First-principles data

* Sn₂Ge₄SiC in Fmm2, no. 42: r2SCAN (remark: without LO-TO splitting) top optical phonon 551 cm-1
* AgAuZnGeTe₄ in I4̄, no. 82: r2SCAN density 6.546 g/cm³, mean distance to the nearest neighbour 2.668 Å, lattice constant a 6.308 Å, lattice constant c 12.15 Å, mean distance from the Zn site to its 4 nearest neighbours 2.650 Å
* BaPdNiSi in R3m: MACE-MPA-0 (machine-learned potential) energy of formation -0.54 eV/atom
* Y₂BiO₂ in I4/mmm, no. 139, biaxially strained by +2.4% in the (100) plane: SevenNet-l3i5 (machine-learned potential) energy relative to the unstrained cell 6.692 meV/atom, mean in-plane stress, positive in tension 2.163 GPa
* TiSiP₂ in Pm, no. 6: PET-OMAD-S (machine-learned potential) lowest optical phonon at the zone centre (negative if imaginary) 61.74 cm⁻¹
* Lu₂Sc₂S₃O₄ in Amm2, no. 38: PBEsol volume 14.6 Å³/atom
* Cd₆SeS₃Te₂ in C2, no. 5, under +3.6% shear between [100] and [010]: PBEsol calculated band gap 0.45 eV
* BeHgZnSe₃ in Imm2, no. 44: DSH calculated smallest direct gap 2.062 eV